r²SCAN + T-matrix and Boltzmann transport predicts that Ge_{C} in 4H-silicon carbide (4H, C(h) site, charge state +2, 2 unpaired electrons, free-carrier scattering neglected, defect concentration 1×10²⁰ cm⁻³, directionally averaged) (remark: this method missed its lab check on dopants that give free carriers; the defect's scattering is probably a little low; leaves out scattering by the defect's spin or reorientation; rough, as its electronic state depends on the k-points; the force constants are rough; sensitive to a small gap between the defect's levels) has a lattice thermal conductivity at 200 K of 205 W/(m K), a lattice thermal conductivity at 400 K of 102 W/(m K) and a lattice thermal conductivity at 600 K of 73.0 W/(m K).